{"formula": "Nb2Sn3S7Se3", "sg": "Cm", "xc": "SG4", "density of electronic states g(E) within roughly 0.4 eV on either side of the Fermi level [states/eV per atom]": 0.239}
{"formula": "Ta3V3CrGa", "sg": "R3", "xc": "r2SCAN meta-GGA", "density of electronic states g(E) within roughly 0.4 eV on either side of the Fermi level [states/eV per atom]": 0.971, "GH [GPa]": 79.40, "isotropic Young's modulus in the Voigt–Reuss–Hill (VRH) scheme [GPa]": 210.1, "ΔH_mix relative to V6CrGa (Pm-3) and Ta6CrGa (Pm-3) [meV/atom]": 50.43, "Poisson's ratio νH in the Hill approximation": 0.323, "longitudinal sound speed in the polycrystalline material [km/s]": 5.181}
{"formula": "Sr7Ca3", "sg": "C2/m", "case": "Sc substituting for Sr (site 3 of 4), 2.86% Sc", "xc": "HSE06 hybrid DFT", "density of electronic states g(E) within roughly 0.4 eV on either side of the Fermi level [states/eV per atom]": 1.008}
{"formula": "Mg2LaInSi", "sg": "I4mm", "case": "point defect Pb_Mg, 1 out of 10", "xc": "SG4", "density of electronic states g(E) within roughly 0.4 eV on either side of the Fermi level [states/eV per atom]": 0.481}
{"formula": "Ca4CdCu3O8", "sg": "I4/mmm", "xc": "r2SCAN meta-GGA", "density of electronic states g(E) within roughly 0.4 eV on either side of the Fermi level [states/eV per atom]": 0.142, "ΔH_mix relative to CaCuO2 (P4/mmm) and CaCdO2 (P4/mmm) [meV/atom]": 0.411}
{"formula": "Mg2FeCo3", "sg": "R-3m", "case": "point defect Ni_Co, 1 out of 12", "xc": "HISS", "remark": "doubtful: the result may owe much to the strain of another method's geometry", "density of electronic states g(E) within roughly 0.4 eV on either side of the Fermi level [states/eV per atom]": 0.233, "degree of spin polarisation around EF [%]": 5.50, "total spin moment per cell [Bohr magnetons]": 30.17, "largest local spin magnetic moment μ_spin [Bohr magnetons]": 3.262}
{"formula": "Hf6N5", "sg": "C2/m", "case": "point defect Va_N⁰ (site 2 of 3), 33 atoms per supercell", "xc": "HSE06 hybrid DFT", "density of electronic states g(E) within roughly 0.4 eV on either side of the Fermi level [states/eV per atom]": 0.297}
{"formula": "RhAg3Zn4", "sg": "P4/mmm", "xc": "WC", "density of electronic states g(E) within roughly 0.4 eV on either side of the Fermi level [states/eV per atom]": 0.255}
{"formula": "SrMgPdSi2", "sg": "I-4m2", "case": "point defect Pt_Pd, 1 out of 5", "xc": "DFT-LDA", "density of electronic states g(E) within roughly 0.4 eV on either side of the Fermi level [states/eV per atom]": 0.354}
{"formula": "Pd4Te", "sg": "Fdd2", "xc": "DFT (PBEsol)", "density of electronic states g(E) within roughly 0.4 eV on either side of the Fermi level [states/eV per atom]": 0.697}
{"formula": "yttrium disilicide", "sg": "P6/mmm", "case": "point defect Bi_Si, 1 out of 16", "xc": "DFT (PBEsol)", "density of electronic states g(E) within roughly 0.4 eV on either side of the Fermi level [states/eV per atom]": 0.498}
{"formula": "MgHf2C", "sg": "R3m", "case": "Cl substituting for C, 1 in 7", "xc": "r²SCAN+SOC", "density of electronic states g(E) within roughly 0.4 eV on either side of the Fermi level [states/eV per atom]": 0.541}